Simulation summary

| crystal | symmetry | system | method | remark | result |
|---|---|---|---|---|---|
| La2Au4Zn2AlGa | C222 | [100]–[010] shear strain: +5.4% | HSEsol | - | computed band gap 0.00 eV |
| CdSb2 | I4122 | - | r2SCAN | - | bulk modulus 34 GPa |
| Li2WF6 | P-31m | P-31m configuration, 67% heteroatomic pairs | PBEsol | - | volume 10.6 Å³/atom |
| SrCuSF | P4/nmm | - | r2SCAN | doubtful | hole mass (harmonic mean over directions) 1.028 m_e |
| BaSr3Pt4Te4 | C2/m | +0.5% axial strain in the [010] direction | r2SCAN | - | lattice constant a 19.39 Å; lattice constant b 4.644 Å; lattice constant c 7.974 Å; density 8.578 g/cm³; mean distance to the nearest neighbour 2.915 Å; shortest distance from Ba to its first shell of neighbours 3.482 Å |
| ScFeCo | Imma | - | PBEsol+DMFT | - | largest lasting moment of a d shell in the paramagnet 1.331 μB; largest instantaneous moment of a d shell 2.147 μB; mass enhancement of the quasiparticles 2.448 |
| CrPt6Cu | I4/mmm | - | LDA | - | net magnetic moment 0.26 μB/atom |
| InGa3AsSb3 | P3m1 | - | r2SCAN-L | - | reflectance at 589 nm 41.94 %; refractive index at 589 nm 4.487; extinction coefficient at 589 nm 0.898; refractive index at 193 nm 0.794; extinction coefficient at 193 nm 2.245 |
| GaBN2 | P3m1 | -2% biaxial strain in the (0001) plane | GW (G0W0@r2SCAN) | - | computed band gap 4.78 eV |
| CsRb2MnO4 | I-42m | - | ωB97X | - | net magnetic moment 0.25 μB/atom |
| Co3Pt5 | Cmmm | ISPIN = 1 | r2SCAN | - | computed band gap 0.00 eV |
| Cr3Te2Se2 | C2/m | ferromagnetic (010) planes stacked antiferromagnetically | r2SCAN | - | density 6.033 g/cm³; mean distance to the nearest neighbour 2.606 Å |